DFT results

With r2SCAN shifted to the HSE06 gap, we obtain for Ba4Ir3O12Ta (R-3m) an α_direct at λ = 589 nm of 29 per μm.
Calculations on AgCuCl6 (P-1) with r2SCAN+rVV10 shifted to the HSE06 gap yield an α_direct at λ = 589 nm of 3.8 per μm.
With r2SCAN shifted to the HSE06 gap, we obtain for Ba3CdO9Re2 (P-3m1) an α_direct at λ = 589 nm of 39 per μm.
Calculations on Cu2F9LiRb3 (P-3m1) with r2SCAN shifted to the HSE06 gap yield an α_direct at λ = 589 nm of 14 per μm and an ideal solar cell efficiency η (thickness L = 0.5 μm, direct absorption) of 18.0 %.
With r2SCAN+rVV10 shifted to the HSE06 gap, we obtain for AuGa4S7 (Pmn2_1) an α_direct at λ = 589 nm of 9.1 per μm.
Calculations on LiBa3TcO6 (C2/c) with r2SCAN shifted to the HSE06 gap yield an α_direct at λ = 589 nm of 10 per μm.
Calculations on Mg2N3V (C2/c) with r2SCAN shifted to the HSE06 gap yield an α_direct at λ = 589 nm of 5.6 per μm.
With r2SCAN shifted to the HSE06 gap, we obtain for Ba2Cu3F14Mg (P-1) an α_direct at λ = 589 nm of 50 per μm and an ideal solar cell efficiency η (thickness L = 0.5 μm, direct absorption) of 16.7 %.
Calculations on Br2ORu (Immm) with r2SCAN+rVV10 shifted to the HSE06 gap yield an α_direct at λ = 589 nm of 78 per μm.
Calculations on CaCrO5Si (C2/c) with r2SCAN+U shifted to the HSE06 gap yield an α_direct at λ = 589 nm of 66 per μm.
With r2SCAN+rVV10 shifted to the HSE06 gap, we obtain for C14H18N2S6 (P-1) an α_direct at λ = 589 nm of 36 per μm.
Calculations on BaO6PdPt (P312) with r2SCAN shifted to the HSE06 gap yield an α_direct at λ = 589 nm of 14 per μm.
Calculations on HgI6Ta (C2/m) with r2SCAN+rVV10 shifted to the HSE06 gap yield an α_direct at λ = 589 nm of 16 per μm.
Calculations on C13H10N4 (Cc) with r2SCAN+rVV10 shifted to the HSE06 gap yield an α_direct at λ = 589 nm of 1.4 per μm and an ideal solar cell efficiency η (thickness L = 0.5 μm, direct absorption) of 15.1 %.
With r2SCAN shifted to the HSE06 gap, we obtain for Na2ThPuN4 (P2/m) an α_direct at λ = 589 nm of 20 per μm.
With r2SCAN shifted to the HSE06 gap, we obtain for SScSe (P-1) an α_direct at λ = 589 nm of 7.7 per μm.